Within HSE, a Va_{Ge}^× center in V6Ge2P [P31m] (relative to the pure elements, supercell of 27 atoms) (remark: doubtful: it includes the strain energy of another functional's geometry) is found to have a defect formation energy of 2.23 eV.

Within PET-OMat-S (machine-learned potential), Sr2TeH2 [C2/m] is found to have a volume of 22.8 Å³ per atom.

Within GGA-PBEsol, the (010) surface plane of HfZr4CN4 [Imm2] (t_film = 4.6 Å) is found to have a work function of 2.57 eV.

The (11-20) surface of BaCdOS [P63mc] (10.4 Å film) was studied in HSE, where its electron affinity equals 2.09 eV.

The (111) surface plane of L12 YbTl3 (t_film = 8.2 Å) was studied in HSEsol (remark: 4f levels left out), where its calculated band gap equals 0.00 eV.

An As_{i}^× center in ZnMnAsO [P4mm] (relative to the pure elements, supercell of 32 atoms) was studied in GGA-PBEsol (remark: doubtful), where its defect formation energy equals 0.65 eV.

V3Ru2Ga2 [R-3m] was studied in r²SCAN, where its energy of formation equals -0.43 eV per atom.

Within r2SCAN+D3(BJ), an Al_{i}^× center in Al2Se5 [C2/m] (cell size N_atoms = 35) is found to have a largest shift of a host atom of 1.479 Å.

Within GGA-PBEsol, the (010) surface plane of Ti5CrN6 [C2/m] (t_film = 4.4 Å) (remark: not the ground state) is found to have a density of states within about 0.2 eV of the Fermi level of 0.663 states/eV per atom, a spin polarisation near the Fermi level of 26.02 % and a largest spin moment on one atom of 1.476 μB.

Within r²SCAN, CsTiSe2 [C2/c] is found to have a net moment of 0.25 μB per atom.

Within EAM (force field), CuPd7Ag10 [Cm] (intermediate pair) is found to have an interaction energy of the pair (negative for attraction) of -0.018 eV.

IrBiSe [P21/c] was studied in r²SCAN, where its density of states within about 0.4 eV of the Fermi level equals 0.126 states/eV per atom.

Within r2SCAN+D3(BJ), Mo2Se3S [P-1] is found to have a density of 6.131 g/cm³, a mean distance to the nearest neighbour of 2.498 Å, a lattice constant a of 6.517 Å, a lattice constant b of 6.681 Å, a lattice constant c of 7.334 Å and a mean distance from S to its 3 nearest neighbours of 2.492 Å.

The (11-20) surface plane of CaPtAl2 [R3m] (t_film = 4.3 Å) was studied in GGA-PBEsol, where its work function equals 2.88 eV.

Within MS-PBEl, the (010) surface plane of Sr2CaAu [Pnma] (t_film = 10.3 Å) is found to have a calculated band gap of 0.00 eV.

Within HSE, a Zn_{Ag} center in LaAgMo2O8 (silver lanthanum double molybdate) [I-4] (sublattice concentration 1/4) (remark: doubtful: it includes the strain energy of another functional's geometry) is found to have a substitution energy of 0.36 eV.

A neutral Nb vacancy in NbMn2 [P63/mmc] (36-atom cell, Nb-rich) was studied in r²SCAN, where its defect formation energy equals 3.08 eV.

Within HSE, the (001) surface plane of SrAuP [P213] (t_film = 6.5 Å) is found to have a mean distance to the nearest neighbour of 2.574 Å, a distance between the film's outermost nuclei of 5.969 Å and a shortest distance between two atoms of 2.332 Å.

Within r²SCAN, a S_{I} center in vacancy-ordered double perovskite cesium hexaiodotellurate(IV) (sublattice concentration 1/24) is found to have a lattice constant a of 11.84 Å, a mean distance from the doped site to its nearest neighbour of 2.282 Å and a change in volume per atom of -1.483 %.

The (010) surface plane of La2AgCu [Pmn21] (t_film = 22.4 Å) was studied in GGA-PBEsol, where its density of states within about 0.2 eV of the Fermi level equals 0.905 states/eV per atom.

Within r²SCAN, a v_{Si}^× center in Sc3Si2 [P4/mbm] (supercell of 30 atoms, under scandium-rich conditions) is found to have a defect formation energy of 0.63 eV.

A Br_{Cl} center in AmOCl (americium(III) oxychloride) [P4/nmm] (sublattice concentration 1/8) was studied in GGA-PBEsol, where its net spin moment of the cell equals 48 μB and its largest spin moment on one atom equals 5.342 μB.

Within r2SCAN+rVV10, a Ni_{Pd} center (next to 4 Hf and 8 Pd) in ScHfPd6 [P4/mmm] (sublattice concentration 1/24) is found to have a substitution energy of 0.73 eV.

Within r²SCAN, the (10-10) surface plane of HfN (hafnium(III) nitride) [P63/mmc] (t_film = 8.1 Å) is found to have a surface energy of 2.23 J/m².

Within r²SCAN, a v_{C}^× center (next to 6 Ti) in HfTi4C2N3 [R3m] (cell size N_atoms = 40) is found to have a mean outward shift of the defect site's first shell of neighbours of 0.094 Å and a largest shift of a host atom of 0.096 Å.

Within r²SCAN, a v_{C}^× center (site 7 of 8) in Hf5Ti3C8 [P1] (relative to the pure elements, supercell of 48 atoms) is found to have a defect formation energy of 0.98 eV.

A Sb_{Ta} center (site 1 of 2) in Ta2WMoS8 [P3m1] (sublattice concentration 1/6) was studied in r2SCAN+rVV10, where its lattice constant a equals 3.273 Å, its lattice constant c equals 24.73 Å, its mean distance from the doped site to its 6 nearest neighbours equals 2.618 Å and its change in volume per atom equals 1.639 %.

SnGeSi2O8 [P1] was studied in LAK (remark: doubtful: it includes the strain energy of another functional's geometry), where its energy of mixing from GeSiO4 and SnSiO4 in the Pc structure equals -1.631 meV/atom.

Within r²SCAN, SrPb3Ti4O12 [Amm2] is found to have a lattice constant a of 7.732 Å, a lattice constant b of 7.717 Å and a lattice constant c of 8.635 Å.

Within optB86b-vdW, the (110) surface plane of TaSi2C3 [Cmc21] (t_film = 14.8 Å) is found to have a density of states within about 0.2 eV of the Fermi level of 0.330 states/eV per atom.

Within DFT-LDA, a free-standing 2D crystal of TiMoSe4 [Cm] (4L) is found to have a cleavage energy of 0.32 J/m².

The (100) surface of Ti2Fe [I4/mmm] (8.9 Å film) was studied in GGA-PBEsol, where its net moment equals 0.19 μB per atom.